Within r2SCAN meta-GGA, ordered SrMgAg2Al0.5In1.5 [Cm, monoclinic] is found to have a mean interatomic distance between indium and its 10 nearest neighbouring atoms of 3.126 Å and a mean interatomic distance between aluminum and its 10 nearest neighbouring atoms of 3.046 Å.